Simulation summary

r²SCAN run on Rb2UO4 (rubidium monouranate) [I4/mmm] finished: length of lattice vector a = 4.363 angstrom, unit cell dimension c = 13.94 angstrom, density ρ = 5.918 g/cm3, avg. NN distance rNN = 2.280 angstrom; vs lab value: a = 4.345, c = 13.85 Å (tetragonal)
r²SCAN run on In3GaAs4 [I4/mmm] finished: length of lattice vector a = 5.617 angstrom, unit cell dimension c = 11.20 angstrom, density ρ = 6.712 g/cm3, avg. NN distance rNN = 2.744 angstrom, d_min(Ga–first shell) = 2.649 angstrom, first-shell Ga bond distance (max.) = 2.808 angstrom